1. Y2ZrAs3 (I4/mmm): MACE-MPA-0 (machine-learned potential) elastic constant C44 46.18 GPa, Poisson's ratio (Hill average) 0.226, longitudinal speed of sound in a polycrystal 5.311 km/s, transverse speed of sound in a polycrystal 3.162 km/s, elastic Debye temperature 365.9 K
2. ordered Hg0.75Zn0.25Se0.5Te0.5 (R3m): PBEsol elastic constant C44 14.03 GPa, Poisson's ratio (Hill average) 0.352, longitudinal speed of sound in a polycrystal 3.041 km/s, transverse speed of sound in a polycrystal 1.455 km/s, elastic Debye temperature 156.8 K
3. Cu2ZrSi2 (I4/mmm): PET-OMat-S (machine-learned potential) elastic constant C44 78.02 GPa, Poisson's ratio (Hill average) 0.287, longitudinal speed of sound in a polycrystal 6.119 km/s, transverse speed of sound in a polycrystal 3.344 km/s, elastic Debye temperature 455.6 K
4. Ga2Al3P2Bi3 (R3m): PBEsol elastic constant C44 23.33 GPa, Poisson's ratio (Hill average) 0.293, longitudinal speed of sound in a polycrystal 3.956 km/s, transverse speed of sound in a polycrystal 2.142 km/s, elastic Debye temperature 237.9 K
5. ordered Hg0.8Zn0.2S (R3m): PET-MAD-S 1.6 (machine-learned potential) elastic constant C44 14.59 GPa, Poisson's ratio (Hill average) 0.376, longitudinal speed of sound in a polycrystal 3.359 km/s, transverse speed of sound in a polycrystal 1.498 km/s, elastic Debye temperature 172.8 K
6. Sr2LiAsO (P4/mmm): SG4 elastic constant C44 44.05 GPa, Poisson's ratio (Hill average) 0.193, longitudinal speed of sound in a polycrystal 5.121 km/s, transverse speed of sound in a polycrystal 3.159 km/s, elastic Debye temperature 377.6 K
7. Hf4RhCu (P4/mmm): PET-MAD-S 1.6 (machine-learned potential) elastic constant C44 75.19 GPa, Poisson's ratio (Hill average) 0.325, longitudinal speed of sound in a polycrystal 3.757 km/s, transverse speed of sound in a polycrystal 1.915 km/s, elastic Debye temperature 241.0 K
8. FrLuS2 (P63/mmc): PET-MAD-S 1.6 (machine-learned potential) elastic constant C44 17.73 GPa, Poisson's ratio (Hill average) 0.262, longitudinal speed of sound in a polycrystal 3.414 km/s, transverse speed of sound in a polycrystal 1.938 km/s, elastic Debye temperature 209.6 K
9. Al4BAs3Bi2 (R3m): PET-OMat-S (machine-learned potential) elastic constant C44 24.90 GPa, Poisson's ratio (Hill average) 0.311, longitudinal speed of sound in a polycrystal 4.109 km/s, transverse speed of sound in a polycrystal 2.154 km/s, elastic Debye temperature 244.5 K
10. Be2PAt (I-42d): PET-MAD-S 1.6+D3(BJ) (machine-learned potential) elastic constant C44 46.86 GPa, Poisson's ratio (Hill average) 0.241, longitudinal speed of sound in a polycrystal 4.377 km/s, transverse speed of sound in a polycrystal 2.558 km/s, elastic Debye temperature 310.0 K
11. ordered Ba0.5Ca0.5CdAg (P-3m1): PET-OMAD-S (machine-learned potential) elastic constant C44 11.86 GPa, Poisson's ratio (Hill average) 0.320, longitudinal speed of sound in a polycrystal 2.909 km/s, transverse speed of sound in a polycrystal 1.496 km/s, elastic Debye temperature 166.3 K
12. KNaMgTe2 (I-4m2): vdW-DF3-opt1 elastic constant C44 -0.07 GPa